Calculated properties

compound & symmetry & case & theory & remark & DOS within ~0.4 eV of E$_{F}$ [states/eV per atom] \\
\hline
HfZrCN & R3m & P substituting for C, 1 in 7 & DFT-LDA & - & 0.254 \\
W$_{2}$NbTiS$_{4}$Se$_{4}$ & P$\bar{6}$m2, #187 & - & DFT-LDA & - & 0.436 \\
SiSn & P3m1, #156 & substitutional arsenic impurity at the tin site (next to 3 Si and 1 Sn), 1 in 12 & DFT-LDA & - & 0.265 \\
Pd$_{2}$IrPtGe$_{2}$Si$_{2}$ & Pm, #6 & - & SCAN & - & 0.232 \\
6R-CaSi2 & R-3m & Al substituting for Si (site 1 of 2), 25% Al & DFT-LDA & - & 0.305 \\
β-tin Si & I41/amd & - & PBE+D2 & - & 0.356 \\
WTaS$_{3}$Se & C2/m, #12 & - & PBE+D3(BJ) & doubtful & 0.439 \\
PtTe$_{2}$ & P$\bar{3}$m1, #164 & substitutional selenium impurity at the tellurium site, 1 in 18 & PBE+D3(BJ) & - & 0.378 \\